DFT results

With r2SCAN+rVV10, we obtain for a surface Ni atom (bonded to 4 Si, and to 2 C of the adsorbate; 0.2 Å above the adsorbate-free surface's top heavy atom) beside intact adsorbed pyridine on bare NiSi(010), in the setting Pnma, whose b is the shortest axis (coverage 0.89 per nm²) (remark: the thin slab distorts; the surface is metastable, as it has a lower form) a smallest bond length d(Ni–Si) of 2.26 Å, a max. Ni-Si bond distance of 2.36 Å, a shortest Ni–C bond length to the adsorbate of 2.10 Å and a d$_{max}$(Ni–C_ads) of 2.18 Å.